{"formula": "spinel CdCr2S4", "xc": "PBEsol+DMFT at 600 K with a fixed double counting, paramagnetic", "DMFT bandgap Eg in the PM phase [eV]": 1.4, "largest equal-time local moment along one axis in DMFT [Bohr magnetons]": 3.36, "local magnetic moment at long times in dynamical mean-field theory [Bohr magnetons]": 3.15, "measured": "optical gap = 1.57 eV (spinel, absorption edge)"}
{"formula": "Ti3Nb2Mo", "sg": "P21/m", "xc": "PBEsol+DMFT at 600 K with a fixed double counting, paramagnetic", "DMFT bandgap Eg in the PM phase [eV]": 0.0, "correlation-induced mass enhancement calculated with DMFT": 1.14, "DMFT electronic specific heat coefficient per formula unit [mJ/(mol K²)]": 19.1, "largest equal-time local moment along one axis in DMFT [Bohr magnetons]": 1.76, "max. long-lived local moment mz (DMFT, PM phase) [Bohr magnetons]": 0.20}